Calculated properties

Crystal  Space group  System  Method  Remark  Result  lab value
ZrTa3C4  Pm-3m  -  DFT (r2SCAN)  -  density of states within about 0.2 eV of the Fermi level 0.277 states/eV per atom  -
Cd1 Fe2 Si1  P4/mmm, No. 123  -  DFT (r2SCAN)  doubtful: it relaxed to a cell whose proportions differ from the given one's by over 8%  density of states within about 0.2 eV of the Fermi level 0.697 states/eV per atom; mean Fermi velocity 3.379 10⁵ m/s; spin polarisation near the Fermi level -49.37 %; shear modulus (Hill average) 45.96 GPa; Young's modulus (Hill average) 122.5 GPa; elastic constant C11 216.8 GPa  -
C4 Si1 Ta1 Ti2  P3m1, No. 156  -  DFT (LDA)  -  density of states within about 0.2 eV of the Fermi level 0.361 states/eV per atom  -
L21 TiPd<sub>2</sub>Al  -  -  HSEsol  -  density of states within about 0.2 eV of the Fermi level 0.646 states/eV per atom; mean Fermi velocity 3.983 10⁵ m/s  -
N1 Ti2 Zr1  Cmmm, No. 65  -  DFT (LDA)  -  density of states within about 0.2 eV of the Fermi level 0.445 states/eV per atom; mean Fermi velocity 3.629 10⁵ m/s  -
MgScHf  I4mm  -  DFT (r2SCAN)  -  density of states within about 0.2 eV of the Fermi level 0.677 states/eV per atom; mean Fermi velocity 3.151 10⁵ m/s; shear modulus (Hill average) 44.11 GPa; Young's modulus (Hill average) 108.1 GPa; elastic constant C11 140.3 GPa; elastic constant C12 12.64 GPa  -
C1 Fe2 Sn1 W1  P4/mmm, No. 123  -  hybrid DFT (HSE06)  -  density of states within about 0.2 eV of the Fermi level 0.309 states/eV per atom; spin polarisation near the Fermi level -78.03 %; largest spin moment on one atom 2.441 μB  -
NbW2Re4  I4mm  -  SCAN+rVV10  -  density of states within about 0.2 eV of the Fermi level 0.743 states/eV per atom  -
N3 Nb2 V1  R32, No. 155  +2.4% axial strain in the [1-100] direction  MS2  -  density of states within about 0.2 eV of the Fermi level 0.097 states/eV per atom  -
Re3 S3 Se2 Te1  Cm, No. 8  -  rev-vdW-DF2  -  density of states within about 0.2 eV of the Fermi level 0.382 states/eV per atom  -
Ag4 In1 Sb1 Sn2  Pmm2, No. 25  -  hybrid DFT (HSE06)  doubtful: it relaxed to a cell whose proportions differ from the given one's by over 8%  density of states within about 0.2 eV of the Fermi level 0.297 states/eV per atom  -
Al4 Pd5 Y1  P4/mmm, No. 123  +0.75% axial strain in the [100] direction  r2SCAN+SOC  doubtful  density of states within about 0.2 eV of the Fermi level 0.368 states/eV per atom  -
Ge1 Mn2 Ni4 Si1  P4/mmm, No. 123  -  optB88-vdW  -  density of states within about 0.2 eV of the Fermi level 0.739 states/eV per atom; spin polarisation near the Fermi level -31.70 %; largest spin moment on one atom 3.174 μB  -
Fe1 Ni3  P6<sub>3</sub>/mmc, No. 194  -  DFT (r2SCAN)  -  density of states within about 0.2 eV of the Fermi level 0.651 states/eV per atom; spin polarisation near the Fermi level -59.08 %; largest spin moment on one atom 3.188 μB; orbital moment of the most magnetic element 0.037 μB  Fe0.25Ni0.75 (Pm-3m): ordered moment 3.1 μB (single crystal, for Fe, 300 K, atomically ordered, neutron scattering)
Se1 Sn1  P6<sub>3</sub>/mmc, No. 194  constrained to the SnS lattice  hybrid DFT (HSE06)  -  density of states within about 0.2 eV of the Fermi level 0.168 states/eV per atom; mean Fermi velocity 8.299 10⁵ m/s  -
Fe2 Ni1 W1  P4/mmm, No. 123  -  DFT (PBEsol)  -  density of states within about 0.2 eV of the Fermi level 0.901 states/eV per atom; mean Fermi velocity 2.486 10⁵ m/s; spin polarisation near the Fermi level -27.12 %; shear modulus (Hill average) 124.3 GPa; Young's modulus (Hill average) 317.8 GPa; elastic constant C11 392.4 GPa  -
YTi2S4I  P4/mmm  -3% biaxial strain in the (001) plane  DFT (LDA)  -  density of states within about 0.2 eV of the Fermi level 0.790 states/eV per atom  -
Fe1 Ta1 Ti2  P4/mmm, No. 123  -  DFT (LDA)  -  density of states within about 0.2 eV of the Fermi level 0.871 states/eV per atom; mean Fermi velocity 3.220 10⁵ m/s  -
Mo1 Ni3 Pt4  I4/mmm, No. 139  pressure: 4.5 GPa  DFT (PBEsol)  -  density of states within about 0.2 eV of the Fermi level 1.321 states/eV per atom  -
Co5 Ir1  P-62m, No. 189  -  DFT (PBEsol)  -  density of states within about 0.2 eV of the Fermi level 1.196 states/eV per atom; spin polarisation near the Fermi level -9.27 %; shear modulus (Hill average) 129.4 GPa; Young's modulus (Hill average) 329.9 GPa; elastic constant C11 429.9 GPa; elastic constant C12 173.6 GPa  -
Ir1 Mg1 Sc2  P4/mmm, No. 123  -  LDA (VWN)  -  density of states within about 0.2 eV of the Fermi level 0.653 states/eV per atom; mean Fermi velocity 3.737 10⁵ m/s  -
Sn1 V2  Cmcm, No. 63  -  DFT (LDA)  -  density of states within about 0.2 eV of the Fermi level 0.875 states/eV per atom  -
Rh3PtCu4  P2/m  at 8 GPa  OFR2  -  density of states within about 0.2 eV of the Fermi level 0.868 states/eV per atom  -
Pb2 Se1 Te2 Zn1  I4/mmm, No. 139  -  DFT (LDA)  -  density of states within about 0.2 eV of the Fermi level 0.144 states/eV per atom  -
S2 Se4 Ta1 Ti2  P3m1, No. 156  -  r2SCAN+rVV10  -  density of states within about 0.2 eV of the Fermi level 0.328 states/eV per atom  -
Ag3 In1 Pd3 Sb1  Imm2, No. 44  +2.4% (010) biaxial strain, out-of-plane dimension fixed  r2SCAN+SOC  -  density of states within about 0.2 eV of the Fermi level 0.369 states/eV per atom  -
C2 Pt1 Tb1  Amm2, No. 38  +2% axial strain in the [100] direction  PBEsol+U  -  density of states within about 0.2 eV of the Fermi level 0.303 states/eV per atom; mean Fermi velocity 3.879 10⁵ m/s; spin polarisation near the Fermi level 28.82 %; largest spin moment on one atom 5.944 μB  -
Pd1 Ru1 Zr4  P4/mmm, No. 123  -  WC  -  density of states within about 0.2 eV of the Fermi level 0.837 states/eV per atom  -
BaAg2Si  R3m  on the lattice of BaCu2Si  HISS  -  density of states within about 0.2 eV of the Fermi level 0.475 states/eV per atom; mean Fermi velocity 5.455 10⁵ m/s  -
YPd2Sn2  I4/mmm  -  AM05  -  density of states within about 0.2 eV of the Fermi level 0.532 states/eV per atom  -
Co2 Fe3 Mn3 Pd2  P4mm, No. 99  -  BEEF-vdW  -  density of states within about 0.2 eV of the Fermi level 0.857 states/eV per atom; spin polarisation near the Fermi level -20.59 %; largest spin moment on one atom 3.611 μB  -
Cr1 Fe1 Ni6  P4/mmm, No. 123  -  MVS  -  density of states within about 0.2 eV of the Fermi level 0.978 states/eV per atom; spin polarisation near the Fermi level 14.47 %; largest spin moment on one atom 3.119 μB  -